Computed values

r2SCAN predicts that the (11-20) Y$_4$SnC$_2$Bi surface in P-6m2 (9.0 Å film) has a density of states within about 0.2 eV of the Fermi energy of 0.294 states/eV per atom. r2SCAN gives the (101) surface of Mg2Pt4Pd2B in I4/mmm (13.9 Å film) (remark: doubtful) a density of states within about 0.2 eV of the Fermi energy of 0.449 states/eV per atom. HSE06 gives the (100) surface of Hf2Rh2In in P4/mbm (11.3 Å film) (remark: doubtful) a density of states within about 0.2 eV of the Fermi energy of 0.376 states/eV per atom. HSE06 gives a (101) film of RuIrCu (about 10 Å thick, with Ni for the outermost Cu) a density of states within about 0.2 eV of the Fermi energy of 0.697 states/eV per atom. HSE06 predicts that the (1 1 0) ScAuAgGa surface in F-43m (9.2 Å film) has a density of states within about 0.2 eV of the Fermi energy of 0.348 states/eV per atom. vdW-DF-cx gives ZrAg$_4$ in Immm a density of states within about 0.2 eV of the Fermi energy of 0.456 states/eV per atom. HSE06 gives the (0 0 1) Ru$_2$Rh$_3$Pt$_4$ surface in C2/m (11.6 Å film) a density of states within about 0.2 eV of the Fermi energy of 0.941 states/eV per atom. HSE06 predicts that the (11-20) Zr$_2$B surface in R3m (7.9 Å film) (remark: doubtful: the cells may differ in a second way, such as a distortion that only some of them made, so their differences needn't come from the stated change) has a density of states within about 0.2 eV of the Fermi energy of 0.759 states/eV per atom. HSE06 gives Hf4CoAg in P4/mmm a density of states within about 0.2 eV of the Fermi energy of 0.389 states/eV per atom, a spin polarization P close to the Fermi level of -32.26 % and a maximum spin magnetic moment on a single atom of 1.641 μB. LDA predicts that the (1 1 0) SrNiSi surface in P2$_1$3 (8.8 Å film) has a density of states within about 0.2 eV of the Fermi energy of 0.475 states/eV per atom. v2-sregTM gives Ru$_4$Ni in Immm a density of states within about 0.2 eV of the Fermi energy of 0.954 states/eV per atom. r2SCAN gives the (11-20) CaScSe$_2$ surface in R-3m (5.9 Å film) a density of states within about 0.2 eV of the Fermi energy of 0.524 states/eV per atom.